Simulation summary

At the HSE06 level, In7AlSb8 [P1] shows a calculated largest gap near E_F of 0.506 eV and a calculated E_LUMO − E_HOMO of 0.506 eV.